Simulation summary

Task: estimate the HISS result for YAgP (space group P-6m2).
Answer: elastic constant C13 44.18 GPa, elastic constant C33 146.1 GPa, elastic constant C44 54.66 GPa, Poisson's ratio (Hill average) 0.333, longitudinal speed of sound in a polycrystal 4.880 km/s and transverse speed of sound in a polycrystal 2.444 km/s